Computed values

[a mean-field microkinetic model on rev-vdW-DF2 (worse than guessing on published processes)] two-step (AB) thermal ALD of Rh on single-crystal Rh(111), A = RhCl₃, B = (CH₃)₂NNH₂, doses: 10 Pa for 2 s then 100 Pa for 10 s, with 5 s purges (remark: this model missed its lab check; by-products leave only because the model's crowding weakens their binding; unlimited, CVD-like growth from an endless supply of gas, with solid C favoured; growth may be false, as a reactant would probably just condense): net Rh GPC at 300 °C = 2.9 atoms/nm², net Rh GPC at 400 °C = 65 atoms/nm²